Calculated properties

Ga24HfSi5O48 (P2/m)
functional: r²SCANh
calculated band gap with spin-orbit coupling: 4.36 eV
density: 5.56 g/cm³
energy above competing phases: 70 meV/atom

NiLaBN (P4/nmm, no. 129)
functional: r2SCAN meta-GGA
formation energy: -1.04 eV/atom

Sn₈FeCd₇Cu₁₆Te₁₆S₁₆ (Fmm2, no. 42)
functional: r²SCAN+rVV10
volume: 24.8 Å³/atom

Ga₄ZnP₄S (R3m, no. 160)
functional: HSE06 hybrid DFT
calculated least direct gap: 2.38 eV
calculated band gap with spin-orbit coupling: 2.22 eV